tetragonal Zn2MgSSe2 (I-4m2) was studied in GGA-PBEsol, where its conduction-band effective mass equals 0.15 m₀.
Within SCAN, 3C-SiC (F-43m) (ε_biax = +3% in the (110) plane) is found to have a conduction-band effective mass of 0.30 m₀. Experimentally, unstrained SiC (zincblende, F-43m) has an electron mass of 0.31 m_e.